Q: What does HISS give for a Si dangling bond (backed by two O and one Si) with added H near the interface of SiO2 on Si(110) (1.4 Å into the a-SiO₂ from interface 1) (remark: one site in one model; a lower structure may be missing; the same calculation in HSE06 missed its lab check)?
A: The passivation reaction energy referenced to molecular H₂ (EF at Si mid-gap, negative = exothermic) is -1.56 eV.

Task: estimate the rev-vdW-DF2 result for an ordered monolayer of the carboxylic acid C7H6O2 (R-COOH → RCOO* + ½ H2, R = phenyl) on clean Ru(0001) single-crystal surface (3.17 × 10¹⁴ molecules/cm², 1 per cell) (remark: this kind of calculation missed its lab check).
Answer: SAM thickness (uncoated surface's top atom to molecules' top atom, H atoms excluded) 7.0 Å

Q: What does ωB97X-D3(BJ) give for gaseous Nb(O)Me2⁺ (singlet, cation of: dimethyloxoniobium)?
A: The distance between Nb and O is 1.651 Å, the Nb–C distance (center to ligand) is 2.087 Å, the C–Nb–C valence angle is 107 degrees and the C-Nb-O bond angle is 102 degrees.

Q: What does a collision-limit estimate on r2SCAN-D4//PBE0-D3(BJ) give for the gas-phase reaction Ir(allyl)(CO)2 → Ir(allyl)(CO) + CO (remark: not checked against measurements)?
A: The log10 of the upper limit to the high-pressure-limit rate constant (s⁻¹) at 200 °C is -11.4, the log10 of the upper limit to the high-pressure-limit rate constant (s⁻¹) at 300 °C is -6.3 and the log10 of the upper limit to the high-pressure-limit rate constant (s⁻¹) at 400 °C is -2.6.

Task: estimate the ωB97X-D3(BJ) result for the reactant complex of the gas-phase reaction Ru(dmbd)(CO)2 + cyclo[NHSiH2NHSiH2] → RuH(cyclo[NSiH2NHSiH2])(dmbd)(CO)2 (singlet; second reactant: a molecular model of a silazane ring of two Si; surface modeled: silicon nitride; dmbd: 2,3-dimethylbutadiene).
Answer: H-N internuclear distance for the bond broken in going from reactants to products 1.01 Å, Mayer bond order (MBO) of the H–N bond cleaved during the reaction 0.94, ruthenium–hydrogen distance for the bond that the reaction forms 4.08 Å, Ru-H Mayer bond order (bond formed by the reaction) 0.00, ruthenium–nitrogen distance for the bond that the reaction forms 3.56 Å and Ru-N Mayer bond order (bond formed by the reaction) 0.00

Q: What does PBEsol on rescaled r2SCAN geometries give for the bound Cl–vacancy pair, with the vacancy on the Ti site, in titanium trialuminide (TiAl₃) in I4/mmm (remark: not checked against measurements)?
A: The log10 of the vacancy concentration per host atom required to trap 50% of the Cl at 100 °C is -44.8, the log10 of the vacancy concentration per host atom required to trap 50% of the Cl at 400 °C is -25.3 and the log10 of the vacancy concentration per host atom required to trap 50% of the Cl at 800 °C is -16.3.

Task: estimate the RPBE//rev-vdW-DF2 result for the CH₂CHCCH₂* + O* → CH₂CCHCH* + OH* step on the (111) surface of Ir.
Answer: ETS − EIS, with the reactants adsorbed separately as the initial state 1.48 eV

Q: What does transition-state theory on optB88-vdW//r2SCAN+rVV10 give for HfCl4 adsorbed on a full inhibitor layer of bis(dimethylamino)dimethylsilane (bound by SiMe2(NMe2)2 + H* → SiC4H12N* + C2H7N; 1.7 per nm²) on amorphous HfO₂ film surface with an areal OH density of 6.7/nm² (lateral cell area 1.19 nm², under 10 Pa of gas) (remark: not checked against measurements; one patch of a glass that a learned potential made; with estimated vibrations)?
A: The log10(equilibrium coverage) of the molecularly adsorbed species at 250 °C, as a fraction of sites and with reactions neglected is 0.0.

Q: What does HSE06+rVV10 on r2SCAN+rVV10 geometries give for one molybdenum atom on an unsupported 1T-HfS₂ monolayer with two sulfur vacancies, one on each side, at the closest possible distance (remark: the same calculation in r2SCAN+rVV10 missed its lab check; may not be converged)?
A: The binding energy at the most stable site, relative to the free atom (positive = bound) is 4.17 eV, the ΔETS for atom permeation, referenced to the gas-phase atom is -2.48 eV, the energy of the most strongly bound site measured from the adatom state on the pristine sheet is -1.11 eV and the energy at the top of the pass-through path measured from the adatom state on the pristine monolayer is 0.58 eV.

Task: estimate the r2SCAN meta-GGA result for antipolar orthorhombic (Pbca) ZrO₂ doped with 12.5 cat.% In, charge-compensated by oxygen vacancies on 3.12% of the O sites (cell and ions relaxed to zero stress, single Zr₂₈In₄O₆₂ SQS cell) (remark: not checked against measurements).
Answer: min(apc, bpc, cpc) 5.071 Å, bpc (apc ≤ bpc ≤ cpc) 5.124 Å and long-axis lattice parameter of the pseudocubic cell 5.266 Å

Task: estimate the RPBE on r2SCAN+rVV10 geometries result for 1H-WSe₂ monolayer, free-standing, with one top-side Se point vacancy and one Pd atom (remark: the same calculation in r2SCAN+rVV10 missed its lab check).
Answer: binding energy at the most stable site, relative to the free atom (positive = bound) 3.29 eV, ΔETS for atom permeation, referenced to the gas-phase atom 1.93 eV, energy of the most strongly bound site measured from the adatom state on the pristine sheet -2.13 eV and energy at the top of the pass-through path measured from the adatom state on the pristine monolayer 3.09 eV

Task: estimate the r2SCAN+rVV10 result for rutile TiO₂ with 2 La_Ti and 1 V_O per 8-f.u. cell (lowest-energy configuration found, (110) film under 0% biaxial strain, space group P1) (remark: not checked against measurements; the rutile cell is partly reconstructed; for one orientation of the dopants).
Answer: energy cost of straining the stress-free cell 0.0 meV per formula unit and mean in-plane stress σ∥ (tension positive) 0.0 GPa